Simulation summary

Mg$_{3}$S$_{2}$Se(01-12) slab (P-3m1)
functional: r2SCAN+rVV10
surface energy: 0.58 J/m2

Ga$_{4}$LiNi$_{3}$ (Im-3m)
functional: r2SCAN
density: 7.90 g/cm³
energy above competing phases: 91 meV/atom
cohesive energy: 3.68 eV/atom
states at Fermi level: 0.32 per eV per atom

Ag$_{2}$AsCuO$_{4}$ (P1)
functional: r2SCAN
shear modulus: 21 GPa
Young's modulus: 57 GPa

silver sesquioxide (Fdd2)
functional: HSE06
computed band gap: 1.95 eV

Ni2BeSi (Fm-3m), (110) surface
functional: the study of adsorption in the RPA (on RPBE's orbitals and structures)
energy of CO on one atom less that at its best other site, in the RPA: -0.06 eV

zirconium silicon telluride(001) slab (P4/nmm)
functional: r2SCAN+rVV10
work function: 4.90 eV

Al$_{28}$C$_{35}$Nb$_{14}$O (R3), nonmagnetic calculation
functional: r2SCAN
computed band gap: 0.00 eV

AlAsSeZn (R3m)
functional: r2SCAN+rVV10
flatness of the equilibrium shape: 1
mean surface energy of the equilibrium shape: 0.776 J/m²
sphericity of the equilibrium shape: 0.90

Ba$_{2}$O$_{4}$Th (Pbca)
functional: r2SCAN
volume: 20.0 Å³/atom

Sb$_{3}$ScTe$_{6}$ (R-3m)
functional: DD-r2SCANH with spin-orbit coupling
excess of the least direct gap over the band gap by DD-r2SCANH: 0.08 eV

Mo$_{7}$Nb$_{3}$(31-2) slab (C2/m)
functional: RPBE
remark: on (31−2), next to Mo and Nb
barrier to splitting adsorbed N2 in RPBE: 0.90 eV
energy of N2's fragments side by side in RPBE: -3.18 eV

La$_{3}$Ni$_{2}$Si$_{3}$(130) slab (Cmcm), nonmagnetic calculation
functional: r2SCAN
work function: 3.13 eV

AgZn2InPo4 (I-42m), (101) surface
functional: r2SCAN
surface energy: 0.29 J/m2

orthorhombic terbium cobaltate
functional: r2SCAN
formation energy: -2.63 eV/atom

Ca2RhZn3 (R-3m)
functional: r2SCAN+rVV10
density: 5.73 g/cm³
energy above competing phases: 24 meV/atom
cohesive energy: 2.95 eV/atom
states at Fermi level: 0.56 per eV per atom

BaNaO$_{3}$Tl(10-1) slab (C2/c)
functional: r2SCAN
surface energy: 0.57 J/m2

Fe$_{3}$GaNi$_{4}$(001) slab (I4/mmm)
functional: r2SCAN
surface energy: 2.15 J/m2

Cl$_{8}$PbSr$_{3}$ (I4/mmm)
functional: r2SCAN
density: 3.66 g/cm³
energy above competing phases: 4 meV/atom
cohesive energy: 4.01 eV/atom

As$_{2}$InO$_{8}$Y (I-4m2)
functional: r2SCAN
formation energy: -2.08 eV/atom

cadmium tin diphosphide chalcopyrite(110) slab
functional: the study of adsorption in HSE06 (starting from r2SCAN's structures)
adsorption energy of CO by HSE06: -0.50 eV

AlGa$_{3}$N$_{4}$ (Pm)
functional: LDA
shear modulus: 115 GPa
Young's modulus: 292 GPa

Cd$_{5}$Co$_{2}$Hf$_{4}$ (P2/m)
functional: r2SCAN
volume: 19.5 Å³/atom

Ag$_{2}$InTe$_{3}$ (Cc)
functional: r2SCAN
density: 5.99 g/cm³
energy above competing phases: 46 meV/atom
cohesive energy: 2.72 eV/atom
states at Fermi level: 0.49 per eV per atom

PaOBr3 (C2/m)
functional: HSE06
computed band gap: 3.13 eV

CrO$_{6}$PtSb(111) slab (P4$_{2}$nm)
functional: r2SCAN
remark: may be polar
surface energy: 1.66 J/m2

CuGaSe$_{4}$Sn (I-4)
functional: r2SCAN
electronic permittivity by r2SCAN: 9.01

Ca$_{4}$Pd$_{2}$SbSr (I4/mcm), nonmagnetic calculation
functional: r2SCAN
computed band gap: 0.00 eV

Y3InN (Pm-3m), (100) surface
functional: r2SCAN+rVV10
surface energy: 1.34 J/m2

Bi$_{7}$O$_{48}$Ru$_{16}$Ti (P-31m)
functional: HSE06
computed band gap: 0.34 eV

AgMg$_{2}$Sr (Cmcm), neutral Sr monovacancy ($\mathrm{V_{Sr}}$), μ_Sr at the Sr-rich limit
functional: r2SCAN
formation energy: 2.16 eV

calcite-type magnesium carbonate(10-14) slab
functional: HSE06, as a correction to r2SCAN+rVV10
ionisation energy by HSE06: 8.52 eV
electron affinity by HSE06: 1.34 eV

AlZn$_{2}$Zr$_{2}$ (Cmmm)
functional: r2SCAN
computed band gap: 0.00 eV